InGaZnO₄ (amorphous, low density, 5.53 g/cm³), O atom (bonded to 1 Ga and 2 Zn; to 1 In, 1 Ga and 2 Zn without the defect; 2.74 Å from the defect) at an O vacancy (charge 0; the missing O was bonded to 1 Ga and 2 Zn; nearest metals Ga at 1.4 Å, Zn at 1.8 Å, Ga at 2.9 Å, Zn at 3.1 Å and Ga at 3.8 Å) by HSE06 on r2SCAN geometries (remark: such values missed their lab check; a learned potential made the glass) → ¹⁷O NMR quadrupolar coupling parameter C_Q 5.29 MHz